Simulation summary

Crystal & Symmetry & Theory & Result \\
\hline
orthorhombic VB4 & Immm, No. 71 & DFT-HSE06 & density of states within about 0.2 eV of the Fermi level 0.248 states/eV per atom; shear modulus (Hill average) 250.5 GPa; Young's modulus (Hill average) 576.8 GPa; Poisson's ratio (Hill average) 0.151; longitudinal speed of sound in a polycrystal 12.26 km/s; transverse speed of sound in a polycrystal 7.860 km/s \\
NbMo2Si6 & C222 & r²SCAN+rVV10 & density of states within about 0.2 eV of the Fermi level 0.263 states/eV per atom \\
orthorhombic Sr2IrRuFe2Pb4 & C222, No. 21 & DFT (LDA) & density of states within about 0.2 eV of the Fermi level 1.107 states/eV per atom; spin polarisation near the Fermi level -55.72 %; largest spin moment on one atom 2.231 μB \\
hexagonal CuIn & P63/mmc, No. 194 & LDA (VWN) & density of states within about 0.2 eV of the Fermi level 0.449 states/eV per atom; mean Fermi velocity 9.974 10⁵ m/s \\